{"compound": "bare anatase TiO2(101)", "system": "reaction MoO2Cl2 → MoO2Cl* + Cl* (dissociative adsorption), 1.16 nm² cell", "method": "RPBE//r2SCAN+rVV10", "remark": "not checked against measurements", "adsorption energy before reaction (negative if bound) [eV]": 0.15}
{"compound": "GaN(10-10) passivated with one NH2 group per top-layer Ga and one H atom per top-layer N", "system": "reaction N-H* + SiH3(NiPr2) → N-SiH3* + HNiPr2 (first ligand exchange), cell area 0.99 nm²", "method": "rev-vdW-DF2//r2SCAN+rVV10", "remark": "not checked against measurements", "adsorption energy before reaction (negative if bound) [eV]": -0.52, "reaction energy (from the separated reactants to the separated products) [eV]": -0.12, "reaction energy (from the separated reactants to the separated products, at the best site found) [eV]": -0.29, "reaction energy (from the separated reactants to the adsorbed products, before desorption) [eV]": -0.35, "desorption energy of the gaseous product [eV]": 0.23}
{"compound": "adsorbate-free α-Al2O3(1-102)", "system": "etch step *AlF2 + HF(g) → *AlF2-F + H (on 1 O), where F is shared with Al (HF splitting its H-F bond; once the site has reacted with 2 HF), cell area 1.22 nm²", "method": "HSE06-D3(BJ)//r2SCAN+rVV10", "remark": "not checked against measurements", "adsorption energy before reaction (negative if bound) [eV]": -0.83, "reaction energy (from the separated reactants to the product) [eV]": -1.93, "energy of the same dissociation (from the separated reactants to its lowest product found, which may be bonded otherwise than in the equation) [eV]": -2.12}
{"compound": "clean c(4×4)β-reconstructed AlAs(001) surface", "system": "reaction PH2C(CH3)3(g) → PHC(CH3)3* + H* (dissociative adsorption) at the two atoms of one dimer (bare As and bare As), site on the central dimer of its block, 1.28 nm² cell", "method": "r2SCAN+rVV10", "remark": "not checked against measurements", "adsorption energy before reaction (negative if bound) [eV]": -0.46, "reaction energy (from the separated reactants to the product, at the best site found) [eV]": -0.54}
{"compound": "α-cristobalite SiO2(101) with 4.9 single silanols per nm²", "system": "reaction O-H* + BEt3 → O-BEt2* + C2H6 (first ligand exchange), 1.63 nm² cell", "method": "HSE06-D3(BJ)//r2SCAN+rVV10 with a ωB97M-V cluster correction", "remark": "not checked against measurements", "adsorption energy before reaction (negative if bound) [eV]": -0.59, "reaction energy (from the separated reactants to the separated products) [eV]": -1.68, "reaction energy (from the separated reactants to the adsorbed products, before desorption) [eV]": -1.96, "desorption energy of the gaseous product [eV]": 0.29}
{"compound": "β-Si3N4(10-10) with 4.5 NH2 and 4.5 NH per nm²", "system": "etch step (*N)3Si(NH2) + HCl(g) → (*N)3SiCl + NH3(g) (HCl replacing NH2), 1.32 nm² cell", "method": "rev-vdW-DF2//r2SCAN+rVV10", "remark": "not checked against measurements; a proton is already shared or passed in the adsorbed state", "adsorption energy before reaction (negative if bound) [eV]": -1.47}
{"compound": "hydroxyl-covered β-Ga2O3(010) surface bearing 5.8 terminal and 5.8 bridging OH groups nm⁻²", "system": "reaction O-SnI3* + H2O → O-SnI2(OH)* + HI (co-reactant's ligand exchange; following O-H* + SnI4 → O-SnI3* + HI; the grafted Sn is bonded to one O and two OH of the surface), 1.37 nm² supercell", "method": "RPBE//r2SCAN+rVV10", "remark": "not checked against measurements", "adsorption energy before reaction (negative if bound) [eV]": -0.25, "reaction energy (from the separated reactants to the separated products) [eV]": 0.56, "reaction energy (from the separated reactants to the separated products, at the best site found) [eV]": 0.33}
{"compound": "α-AlF3(01-12), 5c site", "system": "ligand transfer F* + Zn(C2H5)2 → C2H5* + ZnF(C2H5), which hands C2H5 to a top Al atom (originally bonded to 5 F), 1.92 nm² supercell", "method": "rev-vdW-DF2//r2SCAN+rVV10", "remark": "not checked against measurements", "adsorption energy before reaction (negative if bound) [eV]": -0.98, "reaction energy (from the separated reactants to the adsorbed products, before desorption) [eV]": -0.36, "reaction energy (from the separated reactants to the separated products, in the surface's lowest form found) [eV]": 1.26}
{"compound": "hydroxylated monoclinic ZrO2(001), with 7.5 bridging OH per nm²", "system": "etch step *Zr + *OH + HI(g) → *Zr-I + H2O(g) (HI turning OH into H2O), 1.07 nm² cell", "method": "RPBE//r2SCAN+rVV10", "remark": "not checked against measurements", "adsorption energy before reaction (negative if bound) [eV]": 0.14, "reaction energy (from the separated reactants to the separated products) [eV]": -0.02, "reaction energy (from the separated reactants to the adsorbed products, before desorption) [eV]": -0.32, "desorption energy of the gaseous product [eV]": 0.30}
{"compound": "unpassivated InP(110) surface", "system": "etch step HCl(g) → Cl (on 1 In) + H (on 1 P) (HCl splitting its H-Cl bond, starting over In and P), cell area 1.47 nm²", "method": "rev-vdW-DF2//r2SCAN+rVV10", "remark": "not checked against measurements", "adsorption energy before reaction (negative if bound) [eV]": -0.30, "reaction energy (from the separated reactants to the product) [eV]": -1.25, "energy of the same dissociation (from the separated reactants to its lowest product found, which may be bonded otherwise than in the equation) [eV]": -1.37}
{"compound": "unpassivated hexagonal La2O3(0001)", "system": "etch step CH2F2(g) → CH2F (on 1 La and 1 O) + F (on 3 La), with the surface's La-O formed (CH2F2 breaking its C-F bond), cell area 1.20 nm²", "method": "r2SCAN+rVV10", "remark": "not checked against measurements", "adsorption energy before reaction (negative if bound) [eV]": -0.44, "reaction energy (from the separated reactants to the product) [eV]": -1.96}
{"compound": "Ge(111) surface with H termination", "system": "reaction Si2Cl6(g) + H* → SiCl3* + SiHCl3(g) (exchange with a surface group; the two bonds swap partners) at a surface Ge atom, 1.25 nm² supercell", "method": "rev-vdW-DF2//r2SCAN+rVV10", "remark": "not checked against measurements", "adsorption energy before reaction (negative if bound) [eV]": -0.32, "reaction energy (from the separated reactants to the separated products) [eV]": -0.59, "reaction energy (from the separated reactants to the adsorbed products, before desorption) [eV]": -0.88, "desorption energy of the gaseous product [eV]": 0.29}
{"compound": "a-Si2N2O slab carrying 1.7 NH2, 3.4 OH and 3.4 NH per nm² of surface", "system": "etch step (*N)(*O)2Si(NH2) + HCl(g) → (*N)(*O)SiCl(NH2) + *OH (HCl breaking the Si-O back bond), Si site, starting coordination 2 O (1.63, 1.64 Å) + 2 N (1.71, 1.72 Å), rupture of the 1.63 Å bond, lateral cell area 1.18 nm²", "method": "rev-vdW-DF2//r2SCAN+rVV10", "remark": "not checked against measurements; a proton is already shared or passed in the adsorbed state; one patch of a glass that a learned potential made; one site of one small amorphous model; the surface is metastable, as it has a lower form", "adsorption energy before reaction (negative if bound) [eV]": -0.79}
{"compound": "fluorinated wurtzite ZnO(10-10), with 11.9 F per nm²", "system": "ligand transfer F* + BFCl2 → Cl* + BF2Cl, which hands Cl to a top Zn atom (originally bonded to 4 F and 1 O), 1.34 nm² cell", "method": "ωB97M-V//r2SCAN+rVV10", "remark": "not checked against measurements; the surface is metastable, as it has a lower form", "adsorption energy before reaction (negative if bound) [eV]": -1.08, "reaction energy (from the separated reactants to the separated products) [eV]": -1.17, "reaction energy (from the separated reactants to the adsorbed products, before desorption) [eV]": -2.11, "desorption energy of the gaseous product [eV]": 0.93}
{"compound": "clean InSb (110) facet", "system": "reaction SiH4(g) → SiH3* + H* (dissociative adsorption; SiH3 goes to the Sb atom and H to the In atom) at two bonded surface atoms (bare In and bare Sb), 1.80 nm² supercell", "method": "HSE06-D3(BJ)//r2SCAN+rVV10", "remark": "not checked against measurements", "adsorption energy before reaction (negative if bound) [eV]": -0.41, "reaction energy (from the separated reactants to the product) [eV]": 0.57, "reaction energy (from the separated reactants to the product, at the best site found) [eV]": -0.37}
{"compound": "Si(110), with one H on each top Si atom", "system": "etch step (*Si)(*SiH)2Si• + CCl4(g) → (*Si)(*SiH)2SiCl + CCl3(g) (the dangling bond taking Cl from CCl4), 1.25 nm² cell", "method": "HSE06-D3(BJ)//r2SCAN+rVV10 with a ωB97M-V cluster correction", "remark": "not checked against measurements", "adsorption energy before reaction (negative if bound) [eV]": -0.40, "reaction energy (from the separated reactants to the separated products) [eV]": -1.37, "reaction energy (from the separated reactants to the adsorbed products, before desorption) [eV]": -1.70, "desorption energy of the gaseous product [eV]": 0.33}
{"compound": "six-coordinated surface site of ScF3(100)", "system": "ligand transfer F* + SiCl2(CH3)2 → Cl* + SiFCl(CH3)2, which hands Cl to a top Sc atom (originally bonded to 6 F), 1.62 nm² supercell", "method": "HSE06-D3(BJ)//r2SCAN+rVV10", "remark": "not checked against measurements", "adsorption energy before reaction (negative if bound) [eV]": -0.98}
{"compound": "(100) surface of LiF", "system": "ligand transfer F* + AlF(CH3)2 → CH3* + AlF2(CH3), which hands CH3 to a top Li atom (originally bonded to 5 F), 1.18 nm² supercell", "method": "r2SCAN+rVV10", "remark": "not checked against measurements", "adsorption energy before reaction (negative if bound) [eV]": -1.61, "reaction energy (from the separated reactants to the separated products) [eV]": 1.62}
{"compound": "unpassivated GaAs(110) surface", "system": "etch step *Ga + *AsH2 + HBr(g) → *Ga-Br + AsH3(g) (HBr turning AsH2 into AsH3; once the site has reacted with 2 HBr), cell area 1.35 nm²", "method": "rev-vdW-DF2//r2SCAN+rVV10", "remark": "not checked against measurements", "adsorption energy before reaction (negative if bound) [eV]": -0.65, "reaction energy (from the separated reactants to the separated products) [eV]": -0.21, "reaction energy (from the separated reactants to the separated products, at the best site found) [eV]": -0.59, "reaction energy (from the separated reactants to the adsorbed products, before desorption) [eV]": -1.05}
{"compound": "4H-SiC(0001) surface with each topmost Si atom terminated by one H atom", "system": "etch step (*C)3Si• + COF2(g) → (*C)3SiF + COF(g) (the dangling bond taking F from COF2), cell area 0.98 nm²", "method": "rev-vdW-DF2//r2SCAN+rVV10", "remark": "not checked against measurements; on the hexagonally stacked one of this polytype's two terraces", "adsorption energy before reaction (negative if bound) [eV]": -0.14, "reaction energy (from the separated reactants to the separated products) [eV]": -1.22, "reaction energy (from the separated reactants to the adsorbed products, before desorption) [eV]": -1.37, "desorption energy of the gaseous product [eV]": 0.15}
{"compound": "amorphous InGaZnO4 with a surface OH density of 6.9 nm⁻²", "system": "reaction OH* + H2O2 → OOH* + H2O (surface group's replacement), cell area 1.16 nm²", "method": "RPBE//r2SCAN+rVV10", "remark": "not checked against measurements; one patch of a glass that a learned potential made", "adsorption energy before reaction (negative if bound) [eV]": -0.07, "reaction energy (from the separated reactants to the separated products) [eV]": -0.04, "reaction energy (from the separated reactants to the separated products, at the best site found) [eV]": -0.03, "reaction energy (from the separated reactants to the adsorbed products, before desorption) [eV]": 0.04, "desorption energy of the gaseous product [eV]": -0.08}
{"compound": "Ge(001) surface with a 2×1 surface unit cell and Cl termination", "system": "reaction GeH4(g) + Cl* → GeH3* + HCl(g) (exchange with a surface group; the two bonds swap partners) at a surface Sn atom next to Ge, 2.56 nm² supercell", "method": "rev-vdW-DF2//r2SCAN+rVV10", "remark": "not checked against measurements", "adsorption energy before reaction (negative if bound) [eV]": -0.13, "reaction energy (from the separated reactants to the separated products) [eV]": -0.01, "reaction energy (from the separated reactants to the adsorbed products, before desorption) [eV]": -0.06, "desorption energy of the gaseous product [eV]": 0.05}
{"compound": "(110) surface of CuCl", "system": "ligand transfer Cl* + Ga(CH3)3 → CH3* + GaCl(CH3)2, which hands CH3 to a top Cu atom (originally bonded to 3 Cl), 1.60 nm² supercell", "method": "HSE06-D3(BJ)//r2SCAN+rVV10", "remark": "not checked against measurements; the whole slab distorted, so it may not be the real surface", "adsorption energy before reaction (negative if bound) [eV]": -0.68, "reaction energy (from the separated reactants to the separated products, in the surface's lowest form found) [eV]": 0.21}
{"compound": "Si0.5Ge0.5(100), with OH on each dimer's Si and H on its Ge, on alternate sides of the row", "system": "reaction O-H* + SiH3(NiPr2) → O-SiH3* + HNiPr2 (first ligand exchange), 1.22 nm² cell", "method": "HSE06-D3(BJ)//r2SCAN+rVV10", "remark": "not checked against measurements; one random arrangement of the alloy", "adsorption energy before reaction (negative if bound) [eV]": -0.77, "reaction energy (from the separated reactants to the separated products) [eV]": -0.89, "reaction energy (from the separated reactants to the adsorbed products, before desorption) [eV]": -1.27, "desorption energy of the gaseous product [eV]": 0.38}
{"compound": "clean (001) facet of m-HfO2", "system": "etch step CF3I(g) → CF3 (on 1 O) + I (on 2 Hf), with the surface's O-Hf and Hf-O formed, and O-Hf and Hf-O parted (CF3I breaking its C-I bond), 1.06 nm² supercell", "method": "HSE06-D3(BJ)//r2SCAN+rVV10", "remark": "not checked against measurements; the surface is metastable, as it has a lower form", "adsorption energy before reaction (negative if bound) [eV]": -0.80, "reaction energy (from the separated reactants to the product) [eV]": -3.37}
{"compound": "bixbyite In2O3(111) ALD starting surface with 3.4 bridging hydroxyls (OH) per nm²", "system": "reaction OH* + phenol → OPh* + H2O (surface group's replacement), 1.78 nm² supercell", "method": "rev-vdW-DF2//r2SCAN+rVV10", "remark": "not checked against measurements", "adsorption energy before reaction (negative if bound) [eV]": -1.24, "reaction energy (from the separated reactants to the separated products, at the best site found) [eV]": -0.51}
{"compound": "bare C-type (bixbyite) Y2O3(111)", "system": "etch step PF3(g) → F (on 3 Y) + PF2 (on 1 O and 1 Y) (PF3 breaking its P-F bond), cell area 1.94 nm²", "method": "rev-vdW-DF2//r2SCAN+rVV10", "remark": "not checked against measurements; the adsorbed state is a chemically bound adduct; the path starts from an adduct", "adsorption energy before reaction (negative if bound) [eV]": -1.08}